Crystal & System & Functional & Remark & Result \\
\hline
the reaction Rh(CH2CHCHCH2)(Cp)* → Rh(cyclo[CCHCHCHCH])(CH2CHCHCH2)* + H* on Rh(100) & - & harmonic transition-state theory on rev-vdW-DF2 & this method missed its lab check on barriers; an adsorbate's ring lies on the surface, and has nearly left its metal; it probably has a faster way to split & log10 of the forward rate constant in s⁻¹ at 200 °C 8.6; log10 of the forward rate constant in s⁻¹ at 300 °C 9.3; log10 of the forward rate constant in s⁻¹ at 400 °C 9.9; base-10 logarithm of the per-site reverse rate constant in s⁻¹ at 300 °C and unit coverages 2.5 \\
amorphous In-Ga-Zn-O (In:Ga:Zn = 5:1:6) & O atom (bonded to 2 In, 1 Ga and 1 Zn; 3.20 Å from the defect) at an O vacancy (charge +2; the missing O was bonded to 1 In and 3 Zn; nearest metals Zn at 2.2 Å, In at 2.3 Å, Zn at 2.3 Å, Zn at 2.9 Å and Zn at 3.7 Å) & LAK on r2SCAN geometries & such values missed their lab check; a learned potential made the glass; includes a lasting rearrangement of the glass & electric quadrupole coupling constant C_Q of the O-17 nucleus -1.66 MHz \\